{"compound": "MgZnO2 (Pmc21) with Mo on 3.12% of the Zn sites (6.6×10²⁰ cm⁻³)", "system": "ordered alloy, periodic array of neutral dopants, at the undoped r2SCAN lattice, site symmetry 1", "method": "r2SCAN", "remark": "not checked against measurements; another form is close in energy, and other methods may prefer it", "mean nearest-neighbor distance of Mo [Å]": 2.062, "shortest nearest-neighbor distance of Mo [Å]": 1.998, "longest nearest-neighbor distance of Mo [Å]": 2.124, "displacement of Mo from the lattice site [Å]": 0.41, "magnetic moment per dopant [μB]": 2.99, "mean nearest-neighbor distance of the replaced atom in the undoped host [Å]": 1.982}